According to DFT-PBEsol, an iridium-on-platinum substitution (Ir_Pt) (site 4 of 4) in Ni₇Pt₅Fe₄ (#35) (with 10% iridium) has a density of states within about 0.4 eV of the Fermi level of 0.951 states/eV per atom, a spin polarisation near the Fermi level of -41.40 %, a net spin moment of the cell of 37.98 μB and a largest spin moment on one atom of 3.032 μB.
According to DFT-PBEsol, NbMoCo4 (F-43m) has a density of states within about 0.4 eV of the Fermi level of 1.671 states/eV per atom.
At the DFT-PBE level, a neutral silicon-on-ruthenium antisite (Si_Ru) in Ru₂HfSrSi₂ (#99) (24 atoms per supercell) shows a density of states within about 0.4 eV of the Fermi level of 0.601 states/eV per atom.
According to DFT-PBE, a lead-on-strontium substitution (Pb_Sr) in RuHfSr₂O₆ (#87) (site fraction 1/6) has a density of states within about 0.4 eV of the Fermi level of 0.287 states/eV per atom, a spin polarisation near the Fermi level of -68.77 %, a net spin moment of the cell of 5.999 μB and a largest spin moment on one atom of 1.337 μB.
According to DFT-PBE, a tin-on-silicon substitution (Sn_Si) (site 1 of 3) in MoW₃Si₈ (#12) (site fraction 1/24) has a density of states within about 0.4 eV of the Fermi level of 0.146 states/eV per atom.
According to DFT-PBEsol, a neutral vacant oxygen site (Va_O) (site 1 of 4) in VWNb₂O₈ (#35) (24 atoms per supercell) (remark: not the ground state) has a density of states within about 0.4 eV of the Fermi level of 0.452 states/eV per atom, a spin polarisation near the Fermi level of 22.38 %, a net spin moment of the cell of 4.253 μB and a largest spin moment on one atom of 1.350 μB.
At the DFT-PBEsol level, a neutral vacant germanium site (Va_Ge) in NbGe₂ (#153) (27 atoms per supercell) (remark: doubtful: the average over energy may be far from the value at the Fermi level itself, and can even change the other way) shows a density of states within about 0.4 eV of the Fermi level of 0.396 states/eV per atom.
At the DFT-PBE level, Al₃InC₃ (#187) shows a density of states within about 0.4 eV of the Fermi level of 0.259 states/eV per atom.